First-principles data

| Compound | Symmetry | Method | Remark | Result |
|---|---|---|---|---|
| Ta$_2$S$_3$ | P2$_1$/m, monoclinic | r2SCAN | metallic, and in good metals electrons carry most of the heat | B/G 1.80; speed of sound (longitudinal) 4.41 km s⁻¹; S-wave velocity V$_S$ 2.49 km s⁻¹; average sound velocity 2.77 km s⁻¹; Θ$_D$ 316 K; κ$_{ph}$,min 0.77 W/(m K) |
| HfTiCu | P4/mmm | r2SCAN | - | average Bader volume of Hf 19.4 Å³; average Bader volume of Ti 12.7 Å³; average Bader volume of Cu 18.5 Å³ |